Calculated properties

Zr₂MnFeRu₄ (I4/mmm) by PET-OMat-S (machine-learned potential) => minimum optical phonon frequency ω_min at the Γ point (imaginary modes negative) 88.89 cm⁻¹
Zr₂TiNbGe₂ (P4̄m2) by PBEsol => minimum optical phonon frequency ω_min at the Γ point (imaginary modes negative) 118.8 cm⁻¹, phonon contribution to the basal-plane electrical resistivity at 300 K 26.98 μΩ cm, ρph(300 K) along c 42.28 μΩ cm, λe-ph 0.325, electron mean free path λ (300 K) 5.479 nm
Zn2SSe (P-4m2) by LDA => minimum optical phonon frequency ω_min at the Γ point (imaginary modes negative) 56.62 cm⁻¹
Pb₈SSe₃Te₄ (R3̄m) by r2SCAN => minimum optical phonon frequency ω_min at the Γ point (imaginary modes negative) -28.20 cm⁻¹
Cu₂SnSiO₆ (Pmm2) by HSE06+D3(BJ) (remark: not the ground state) => minimum optical phonon frequency ω_min at the Γ point (imaginary modes negative) 33.35 cm⁻¹
Mg₅CdO₆ (P4/mmm) by PBEsol => minimum optical phonon frequency ω_min at the Γ point (imaginary modes negative) 92.70 cm⁻¹
CsSrBiBr₆ (P312) by CAM-B3LYP => minimum optical phonon frequency ω_min at the Γ point (imaginary modes negative) 21.86 cm⁻¹
Mn₂OsSi (Pmmm), biaxially strained by +2.4% in the (100) plane by r2SCAN (remark: doubtful: the run may have ended in a false, metastable or unconverged electronic or spin state) => minimum optical phonon frequency ω_min at the Γ point (imaginary modes negative) 60.61 cm⁻¹
W₂CuNi (Pmm2) by SevenNet-l3i5 (machine-learned potential) => minimum optical phonon frequency ω_min at the Γ point (imaginary modes negative) -34.02 cm⁻¹
VNi (P2₁/m), uniaxially strained by +1.6% along [010] by MEAM (force field) => minimum optical phonon frequency ω_min at the Γ point (imaginary modes negative) 153.4 cm⁻¹
Nb3Mo2Pd (P4/mmm) by PET-MAD-S 1.6 (machine-learned potential) => minimum optical phonon frequency ω_min at the Γ point (imaginary modes negative) 82.00 cm⁻¹
H₄SnP₂F₂ (C2/m), biaxially strained by -3% in the (001) plane by rVV10 => minimum optical phonon frequency ω_min at the Γ point (imaginary modes negative) 36.65 cm⁻¹
Ta3AlC2 (P63/mmc), at 16 GPa by HSE06 => minimum optical phonon frequency ω_min at the Γ point (imaginary modes negative) 56.77 cm⁻¹
TiZrSSe₃ (P3m1) by r2SCAN+rVV10 => minimum optical phonon frequency ω_min at the Γ point (imaginary modes negative) 27.66 cm⁻¹
MgGaAlSeS2Te (P1), -0.8% biaxial strain in the (001) plane by r2SCAN => minimum optical phonon frequency ω_min at the Γ point (imaginary modes negative) 74.70 cm⁻¹, average high-frequency dielectric constant 5.387, zero-frequency electronic refractive index (directional average) 2.321
Al4PAs3 (P-4m2), +3% biaxial strain in the (001) plane by r2SCAN => minimum optical phonon frequency ω_min at the Γ point (imaginary modes negative) 93.14 cm⁻¹, average lattice thermal conductivity at 300 K 53.49 W/m·K, phonon thermal conductivity perpendicular to the c-axis at 300 K 60.59 W/m·K, κL,c(300 K) 39.27 W/m·K, direction-averaged lattice contribution to the thermal conductivity at 300 K with every element isotopically pure 53.49 W/m·K